Calculated properties

1. stannite ZnCu2SiS4 (space group I-42m), N at the S position: DD-RSH-CAM acceptor ionization energy (0/-1) 1.34 eV, (0/-1) CTL below the CBM 1.84 eV